Computed values

According to r²SCAN, a (010)-oriented film of Zr2ZnAl (about 8 Å thick (on the ordered crystal's own axes)) has a work function of 3.34 eV.
According to r²SCAN, Se_{Br} in a sheet of CaOBr (1 in 8) has a net spin magnetization integrated over the cell of 1 μ_B and a highest spin moment of any atom of 0.695 μ_B.
According to HSE06, CuInTeS (space group P1) has a theoretical electronic band gap of 0.47 eV.
At the HISS level, a (001)-oriented film of yttrium(III) oxide (about 13 Å thick, with Gd for the outermost Y) shows a theoretical electronic band gap of 3.64 eV.